According to r²SCAN, BaSnF6 [R-3m] (-1% uniaxial strain along [11-20]) has an atomic volume of 15.1 A^3/atom.